Compound, Symmetry, System, Theory, Result
hexagonal Cu6La2P3(10-10), P-62m, slab thickness = 6.2 Å, DFT-PBEsol, WF 2.89 eV
CuAgBaSb2, -, "(100) thin film, film thickness ~7 Å, plane indexed on the ordered lattice, Co replacing the outermost Cu atoms", HISS, mean density of states in a window of roughly ±0.2 eV centred on EF 0.323 states/eV per atom; spin polarization near the Fermi level 5.01 %; maximum local spin moment 2.042 Bohr magnetons
monoclinic In2BiSbTe6, Cm, "sulfur incorporated on the tellurium sublattice (S_Te) (site 6 of 6), sublattice concentration 1/18", HSE06+D3(BJ), theoretical maximum gap around the Fermi energy 0.411 eV; theoretical energy gap between occupied and unoccupied states 0.411 eV
anti-post-perovskite V3PN(110), -, slab thickness = 11.7 Å, DFT-r2SCAN, surface formation energy 2.23 J m⁻²